{"formula": "SrAg₂GeS₄", "sg": "I222", "case": "at the lattice parameters of BaAg₂GeS₄", "xc": "r2SCAN meta-GGA", "avg. NN distance r_NN [Å]": 2.425, "average of the 8 shortest interatomic distances from the Sr site [Å]": 3.301}
{"formula": "YRhCuSi₂", "sg": "I4̄m2", "case": "at the lattice parameters of YAuCuSi₂", "xc": "r2SCAN meta-GGA", "avg. NN distance r_NN [Å]": 2.569, "average of the 4 shortest interatomic distances from the Rh site [Å]": 2.428}
{"formula": "CdBeZn2S4", "sg": "P3m1", "case": "on the lattice of MgBeZn2S4", "xc": "HSE06 hybrid DFT", "avg. NN distance r_NN [Å]": 2.255, "average of the 4 shortest interatomic distances from the Cd site [Å]": 2.462}
{"formula": "Zn₂Cd₂SeTe₃", "sg": "C2", "case": "at the lattice parameters of Zn₂Cd₂STe₃", "xc": "HSE06 hybrid DFT", "avg. NN distance r_NN [Å]": 2.575, "average of the 4 shortest interatomic distances from the Se site [Å]": 2.560}
{"formula": "Sc₃Ti₃Ru₂Al₄", "sg": "I4/mmm", "case": "+2.25% [100]/[001] shear strain", "xc": "r2SCAN meta-GGA", "avg. NN distance r_NN [Å]": 2.724, "shortest Sc nearest-neighbour distance [Å]": 2.698, "maximum first-shell bond length around scandium [Å]": 3.432}
{"formula": "SrPbSe₂", "sg": "R3̄m", "case": "at the lattice parameters of BaPbSe₂", "xc": "r2SCAN meta-GGA", "avg. NN distance r_NN [Å]": 3.207, "average of the 6 shortest interatomic distances from the Sr site [Å]": 3.211}
{"formula": "Mg₆GeO₈", "sg": "Fm3̄m", "case": "-4.5% biaxial (001) strain at constant perpendicular cell length", "xc": "r2SCAN meta-GGA", "avg. NN distance r_NN [Å]": 1.945, "shortest O nearest-neighbour distance [Å]": 1.876, "maximum first-shell bond length around oxygen [Å]": 2.096}
{"formula": "ZrAuAl", "sg": "P6₃mc", "case": "at the lattice parameters of ZrAuGa", "xc": "r2SCAN meta-GGA", "avg. NN distance r_NN [Å]": 2.669, "average of the 10 shortest interatomic distances from the Al site [Å]": 2.879}
{"formula": "2H-WS₂", "sg": "P6₃/mmc", "case": "+6.75% [0001]/[11̄00] shear strain", "xc": "HSE06+D3", "avg. NN distance r_NN [Å]": 2.390, "shortest S nearest-neighbour distance [Å]": 2.390, "maximum first-shell bond length around sulfur [Å]": 2.392}
{"formula": "Ti₂Cu₂C", "sg": "R3̄m", "case": "at the lattice parameters of Ti₂Au₂C", "xc": "r2SCAN meta-GGA", "avg. NN distance r_NN [Å]": 2.350, "average of the 13 shortest interatomic distances from the Cu site [Å]": 2.978}
{"formula": "Sr₂TeI₂", "sg": "P3̄m1", "case": "+2% biaxial (0001) strain at constant perpendicular cell length", "xc": "HSE06+D3", "avg. NN distance r_NN [Å]": 3.317, "shortest Sr nearest-neighbour distance [Å]": 3.300, "maximum first-shell bond length around strontium [Å]": 3.385}
{"formula": "In₂Ga₂As₃Sb", "sg": "P3m1", "case": "uniaxial ε_[11̄00] = +1.6%, ε_⊥ = 0", "xc": "r2SCAN meta-GGA", "avg. NN distance r_NN [Å]": 2.563, "shortest Sb nearest-neighbour distance [Å]": 2.743, "maximum first-shell bond length around antimony [Å]": 2.831}
{"formula": "Mo₃Ru", "sg": "P4/mmm", "case": "at the lattice parameters of Ta₃Ru", "xc": "r2SCAN meta-GGA", "avg. NN distance r_NN [Å]": 2.782, "first-shell ⟨d⟩ at the Mo site [Å]": 2.935}
{"formula": "Ga₂B₄As₃Sb₃", "sg": "P3m1", "case": "+2% biaxial (0001) strain at constant perpendicular cell length", "xc": "r2SCAN meta-GGA", "avg. NN distance r_NN [Å]": 2.247, "shortest B nearest-neighbour distance [Å]": 2.075, "maximum first-shell bond length around boron [Å]": 2.333}
{"formula": "ScSeF", "sg": "P6₃/mmc", "case": "at the lattice parameters of YSeF", "xc": "r2SCAN meta-GGA", "avg. NN distance r_NN [Å]": 2.547, "average of the 3 shortest interatomic distances from the Sc site [Å]": 2.297}
{"formula": "Ti₄Si₃GeSe₄", "sg": "I4̄2m", "case": "at the lattice parameters of Ti₄Si₃GeTe₄", "xc": "DFT (PBEsol)", "avg. NN distance r_NN [Å]": 2.652, "average of the 4 shortest interatomic distances from the Se site [Å]": 2.729}
{"formula": "RbIrTe2", "sg": "P63/mmc", "case": "on the lattice of CsIrTe2", "xc": "r2SCAN meta-GGA", "avg. NN distance r_NN [Å]": 2.973, "average of the 6 shortest interatomic distances from the Rb site [Å]": 3.727}
{"formula": "VInF₃", "sg": "Pm3̄m", "case": "-3% biaxial (111) strain at constant perpendicular cell length", "xc": "HSE06 hybrid DFT", "avg. NN distance r_NN [Å]": 2.227, "shortest F nearest-neighbour distance [Å]": 2.062, "maximum first-shell bond length around fluorine [Å]": 2.062}
{"formula": "KLiS", "sg": "P4/nmm", "case": "at the lattice parameters of RbLiS", "xc": "DFT (PBEsol)", "avg. NN distance r_NN [Å]": 2.785, "average of the 14 shortest interatomic distances from the K site [Å]": 3.491}
{"formula": "pseudocubic Si₃P₄", "sg": "P4̄3m", "case": "+1.5% biaxial (110) strain at constant perpendicular cell length", "xc": "r2SCAN meta-GGA", "avg. NN distance r_NN [Å]": 2.282, "shortest Si nearest-neighbour distance [Å]": 2.280, "maximum first-shell bond length around silicon [Å]": 2.293}
{"formula": "SnSiO4", "sg": "I-4", "case": "+4.5% biaxial strain in the (001) plane, other dimensions held", "xc": "HSE06 hybrid DFT", "avg. NN distance r_NN [Å]": 1.673, "shortest O nearest-neighbour distance [Å]": 1.623, "maximum first-shell bond length around oxygen [Å]": 1.623}
{"formula": "FeAuF₆", "sg": "R3̄", "case": "+1.6% biaxial (101̄0) strain at constant perpendicular cell length", "xc": "HSE06 hybrid DFT", "avg. NN distance r_NN [Å]": 1.946, "shortest Fe nearest-neighbour distance [Å]": 1.921, "maximum first-shell bond length around iron [Å]": 1.927}
{"formula": "GdGeO", "sg": "C2/m", "case": "at the lattice parameters of GdSiO", "xc": "DFT (PBEsol)", "avg. NN distance r_NN [Å]": 2.326, "average of the 3 shortest interatomic distances from the Ge site [Å]": 2.458}
{"formula": "Ti3InB4", "sg": "Pmmm", "case": "on the lattice of Sc3InB4", "xc": "r2SCAN meta-GGA", "avg. NN distance r_NN [Å]": 2.150, "first-shell ⟨d⟩ at the Ti site [Å]": 2.499}
{"formula": "ZnZr₂N", "sg": "R3m", "case": "at the lattice parameters of MgZr₂N", "xc": "r2SCAN meta-GGA", "avg. NN distance r_NN [Å]": 2.516, "average of the 12 shortest interatomic distances from the Zn site [Å]": 3.250}
{"formula": "KNa₃Te₂", "sg": "P4̄m2", "case": "at the lattice parameters of KNa₃Se₂", "xc": "r2SCAN meta-GGA", "avg. NN distance r_NN [Å]": 3.020, "average of the 8 shortest interatomic distances from the Te site [Å]": 3.048}
{"formula": "Ba₂TiMnO₆", "sg": "Fm3̄m", "case": "at the lattice parameters of Ba₂ZrMnO₆", "xc": "r2SCAN meta-GGA", "avg. NN distance r_NN [Å]": 2.172, "average of the 6 shortest interatomic distances from the Ti site [Å]": 2.041}
{"formula": "BaPdZn2Si", "sg": "I4mm", "case": "+4.5% shear strain between [110] and [001]", "xc": "r2SCAN meta-GGA", "avg. NN distance r_NN [Å]": 2.672, "shortest Zn nearest-neighbour distance [Å]": 2.535, "maximum first-shell bond length around zinc [Å]": 2.688}
{"formula": "Au₃Ga₃SSe₅", "sg": "Cm", "case": "at the lattice parameters of In₃Ga₃SSe₅", "xc": "r²SCAN+D3(BJ)", "avg. NN distance r_NN [Å]": 2.423, "average of the 4 shortest interatomic distances from the Au site [Å]": 2.704}
{"formula": "NbRuRhPt", "sg": "Pmmm", "case": "at the lattice parameters of MoRuRhPt", "xc": "r2SCAN meta-GGA", "avg. NN distance r_NN [Å]": 2.693, "average of the 12 shortest interatomic distances from the Nb site [Å]": 2.729}
{"formula": "BaSbO₃", "sg": "C2/m", "case": "at the lattice parameters of BaBiO₃", "xc": "r2SCAN meta-GGA", "avg. NN distance r_NN [Å]": 2.251, "average of the 6 shortest interatomic distances from the Sb site [Å]": 2.186}
{"formula": "Sr2NBr", "sg": "R3m", "case": "on the lattice of Ca2NBr", "xc": "r2SCAN meta-GGA", "avg. NN distance r_NN [Å]": 2.636, "average of the 3 shortest interatomic distances from the Sr site [Å]": 2.503}